DFT results

InGaZnO₄ in the amorphous state, 11 O atoms (those within 4 Å of the defect) at interstitial H (charge -1; as H on metal; nearest metals Ga at 1.6 Å, Zn at 1.7 Å, In at 2.9 Å, Zn at 3.0 Å and Zn at 3.5 Å)
functional: r²SCAN
remark: not checked against measurements; a learned potential made the glass; usually not the lowest form at this charge; includes a lasting rearrangement of the glass; without the cell's charged background, about 0.2 eV higher per unit of positive charge
mean O 1s ΔBE (initial state, same atoms, defective minus defect-free): -0.04 eV